CsTi₂₀N₂₄ (space group P-3m1) by r2SCAN meta-GGA → mean atomic volume 12.1 Å³/atom
Ba16AgAl6NbSb8S40 (space group Cm) by HSEsol → mean atomic volume 26.4 Å³/atom